Computed values

Calculations on Hf5Pt4Au (No. 123) with DFT-HSE06 yield a theoretical bandgap energy of 0.00 eV.

With DFT-r2SCAN, we obtain for In3Ga5P5As3 (No. 25) (remark: doubtful) a refractive index at 193 nm of 1.552.

With vdW-DF3-opt2, we obtain for Zr2CrAg (No. 123) a theoretical bandgap energy of 0.00 eV.

Calculations on Sr4PBiS (No. 107) (at 3 GPa) with v2-sregTM yield a theoretical bandgap energy of 0.86 eV.